We ran r2SCAN+U on U2La2O7 in Fd-3m and found that its distance between the nearest uranium and oxygen atoms is 2.25 angstrom and its distance between the nearest lanthanum and oxygen atoms is 2.43 angstrom.

We ran r2SCAN meta-GGA on Pd3ZrSr2As4 in P-4m2 and found that its distance between the nearest palladium and arsenic atoms is 2.55 angstrom, its distance between the nearest zirconium and arsenic atoms is 2.68 angstrom and its distance between the nearest strontium and arsenic atoms is 3.29 angstrom.

When AlLa5S4 in I4/m is calculated with r2SCAN+rVV10, the distance between the nearest lanthanum and sulfur atoms is 2.94 angstrom and the distance between the nearest lanthanum and aluminum atoms is 2.98 angstrom.

We ran r2SCAN meta-GGA on Na3LiMo2O8·6H2O in R3c and found that its distance between the nearest oxygen and hydrogen atoms is 0.97 angstrom, its distance between the nearest molybdenum and oxygen atoms is 1.74 angstrom, its distance between the nearest lithium and oxygen atoms is 1.89 angstrom and its distance between the nearest sodium and oxygen atoms is 2.38 angstrom.

We ran r2SCAN meta-GGA on Ag9Pd2Sr3 in Immm and found that its first-neighbor distance r(Ag–Ag) is 2.76 angstrom, its distance between the nearest palladium and silver atoms is 2.81 angstrom, its distance between the nearest strontium and palladium atoms is 3.15 angstrom and its distance between the nearest strontium and silver atoms is 3.18 angstrom.

When Y2Pd2Si3 in Cmcm is calculated with r2SCAN meta-GGA, the first-neighbor distance r(Si–Si) is 2.34 angstrom, the distance between the nearest palladium and silicon atoms is 2.48 angstrom and the distance between the nearest yttrium and silicon atoms is 2.93 angstrom.

When PbCa3 in Pm-3m is calculated with r2SCAN meta-GGA, the first-neighbor distance r(Ca–Ca) is 3.56 angstrom and the distance between the nearest calcium and lead atoms is 3.56 angstrom.

We ran r2SCAN meta-GGA on AuAgO2 in I4122 and found that its distance between the nearest gold and oxygen atoms is 2.05 angstrom and its distance between the nearest silver and oxygen atoms is 2.23 angstrom.

When Hg3Li5 in Cmmm is calculated with r2SCAN meta-GGA, the distance between the nearest lithium and mercury atoms is 2.77 angstrom and the first-neighbor distance r(Li–Li) is 2.83 angstrom.

We ran r2SCAN+rVV10 on Sb4O2S3 in P-1 and found that its distance between the nearest antimony and oxygen atoms is 1.98 angstrom and its distance between the nearest antimony and sulfur atoms is 2.46 angstrom.

We ran r2SCAN+U on Cr2CoBaO8 in C2/m and found that its distance between the nearest chromium and oxygen atoms is 1.63 angstrom, its distance between the nearest cobalt and oxygen atoms is 2.04 angstrom and its distance between the nearest barium and oxygen atoms is 2.79 angstrom.

When RhNi2Ba in R3m is calculated with r2SCAN meta-GGA, the first-neighbor distance r(Ni–Ni) is 2.44 angstrom, the distance between the nearest nickel and rhodium atoms is 2.45 angstrom and the distance between the nearest barium and nickel atoms is 2.92 angstrom.

When Li4AmAs2 in R-3m is calculated with r2SCAN meta-GGA, the distance between the nearest lithium and arsenic atoms is 2.52 angstrom and the distance between the nearest americium and arsenic atoms is 3.19 angstrom.

We ran r2SCAN meta-GGA on AuCuMnCr in I-4m2 and found that its distance between the nearest chromium and gold atoms is 2.74 angstrom and its distance between the nearest manganese and copper atoms is 2.74 angstrom.

When NpCaTl2S4 in P2/m is calculated with r2SCAN+rVV10, the distance between the nearest neptunium and sulfur atoms is 2.66 angstrom, the distance between the nearest calcium and sulfur atoms is 2.82 angstrom and the distance between the nearest thallium and sulfur atoms is 3.15 angstrom.

We ran r2SCAN+rVV10 on In4Mn4Se5S5 in Cm and found that its distance between the nearest indium and sulfur atoms is 2.39 angstrom, its distance between the nearest indium and selenium atoms is 2.49 angstrom and its distance between the nearest manganese and sulfur atoms is 2.56 angstrom.

When Ru2TaTi in P4/mmm is calculated with r2SCAN meta-GGA, the distance between the nearest titanium and ruthenium atoms is 2.67 angstrom and the distance between the nearest tantalum and ruthenium atoms is 2.72 angstrom.

When Sc2EuTe4 in P2/m is calculated with r2SCAN+rVV10, the distance between the nearest scandium and tellurium atoms is 2.87 angstrom and the distance between the nearest europium and tellurium atoms is 3.17 angstrom.

We ran r2SCAN+rVV10 on Bi5ZnBa2 in I4mm and found that its distance between the nearest zinc and bismuth atoms is 2.85 angstrom and its distance between the nearest barium and bismuth atoms is 3.63 angstrom.

We ran r2SCAN meta-GGA on PbPdY in P-62m and found that its distance between the nearest palladium and lead atoms is 2.85 angstrom and its distance between the nearest yttrium and palladium atoms is 3.07 angstrom.

We ran r2SCAN meta-GGA on Pt2NiMg in P4/mmm and found that its distance between the nearest magnesium and platinum atoms is 2.68 angstrom and its distance between the nearest nickel and platinum atoms is 2.68 angstrom.

When CoFeB in Pnma is calculated with r2SCAN meta-GGA, the distance between the nearest cobalt and boron atoms is 2.04 angstrom and the distance between the nearest iron and boron atoms is 2.28 angstrom.

When Cu9Mg3La2 in C222 is calculated with r2SCAN meta-GGA, the first-neighbor distance r(Cu–Cu) is 2.44 angstrom, the distance between the nearest magnesium and copper atoms is 2.65 angstrom, the first-neighbor distance r(Mg–Mg) is 2.65 angstrom and the distance between the nearest lanthanum and copper atoms is 2.88 angstrom.

When C14H16NiO2P2Se4 in P-1 is calculated with r2SCAN+rVV10, the distance between the nearest hydrogen and carbon atoms is 1.08 angstrom, the first-neighbor distance r(C–C) is 1.38 angstrom, the distance between the nearest carbon and oxygen atoms is 1.45 angstrom, the distance between the nearest phosphorus and oxygen atoms is 1.59 angstrom, the distance between the nearest phosphorus and selenium atoms is 2.16 angstrom and the distance between the nearest nickel and selenium atoms is 2.34 angstrom.

When AlSc6Te2 in P-62m is calculated with r2SCAN meta-GGA, the distance between the nearest scandium and aluminum atoms is 2.76 angstrom and the distance between the nearest scandium and tellurium atoms is 2.96 angstrom.

We ran r2SCAN meta-GGA on Pt2MnTa in Pmmm and found that its distance between the nearest manganese and platinum atoms is 2.78 angstrom, its first-neighbor distance r(Pt–Pt) is 2.78 angstrom and its distance between the nearest tantalum and platinum atoms is 2.79 angstrom.

When Cu5RhZr6 in Cmmm is calculated with r2SCAN meta-GGA, the distance between the nearest zirconium and copper atoms is 2.80 angstrom and the distance between the nearest zirconium and rhodium atoms is 2.82 angstrom.

When VTiO4 in P1 is calculated with r2SCAN+U, the distance between the nearest vanadium and oxygen atoms is 1.74 angstrom and the distance between the nearest titanium and oxygen atoms is 1.86 angstrom.

We ran r2SCAN meta-GGA on Ir2ZrCa in P4/mmm and found that its distance between the nearest zirconium and iridium atoms is 2.77 angstrom and its distance between the nearest calcium and iridium atoms is 3.06 angstrom.

We ran r2SCAN meta-GGA on Na2SmSbS4 in P2/m and found that its distance between the nearest antimony and sulfur atoms is 2.76 angstrom, its distance between the nearest samarium and sulfur atoms is 2.80 angstrom and its distance between the nearest sodium and sulfur atoms is 2.91 angstrom.

When ClO2SbF6 in P2/c is calculated with r2SCAN+rVV10, the distance between the nearest chlorine and oxygen atoms is 1.41 angstrom and the distance between the nearest antimony and fluorine atoms is 1.88 angstrom.

We ran r2SCAN meta-GGA on GaSrSi in P63/mmc and found that its distance between the nearest gallium and silicon atoms is 2.41 angstrom, its distance between the nearest strontium and gallium atoms is 3.33 angstrom and its distance between the nearest strontium and silicon atoms is 3.34 angstrom.